We ran PBEsol on HfV2SiC4 (P3m1, No. 156) (on the lattice of HfCr2SiC4) (remark: without LO-TO splitting) and found that its top zone-centre optical mode is 752 cm⁻¹.

When ZrHfNb2N4 (P3m1) is calculated with PBEsol (remark: without LO-TO splitting), the top zone-centre optical mode is 656 cm⁻¹.

When KPt2As2 (I4/mmm, No. 139) (on the lattice of KCo2As2) is calculated with PET-OMat-S (machine-learned potential) (remark: without LO-TO splitting), the top zone-centre optical mode is 251 cm⁻¹.

When Hf3TaN (Pm-3m, No. 221) is calculated with SOGGA (remark: without LO-TO splitting), the top zone-centre optical mode is 554 cm⁻¹.

We ran PET-OMat-S (machine-learned potential) on ScRhPt2 (P4/mmm) (+2% uniaxial strain along [100], other dimensions held) (remark: without LO-TO splitting) and found that its top zone-centre optical mode is 222 cm⁻¹.

We ran r²SCAN on KRb2InF4 (Pm, No. 6) (remark: without LO-TO splitting) and found that its top zone-centre optical mode is 331 cm⁻¹.

When RuO2 (Pa-3) is calculated with MACE-MPA-0 (machine-learned potential) (remark: without LO-TO splitting), the top zone-centre optical mode is 529 cm⁻¹. In the lab, RuO2 (rutile, P42/mnm) shows a highest zone-centre phonon of 715 cm⁻¹ (B2g, highest of Raman-active modes only, Raman scattering).

When LuAuSSe (R-3m) is calculated with r²SCAN (remark: without LO-TO splitting), the top zone-centre optical mode is 294 cm⁻¹.

When FePt (P4/nmm, No. 129) is calculated with HSE06 (remark: doubtful: it relaxed to a cell whose proportions differ from the given one's by over 8%; without LO-TO splitting), the top zone-centre optical mode is 287 cm⁻¹.

When NbCo2 (Immm, No. 71) is calculated with PET-OMat-S (machine-learned potential) (remark: without LO-TO splitting), the top zone-centre optical mode is 221 cm⁻¹.

We ran r²SCAN on cristobalite-type PNO (I212121, No. 24) (remark: without LO-TO splitting) and found that its top zone-centre optical mode is 1293 cm⁻¹.

When Rb2AsF5 (I4mm) is calculated with PBEsol (remark: without LO-TO splitting), the top zone-centre optical mode is 600 cm⁻¹.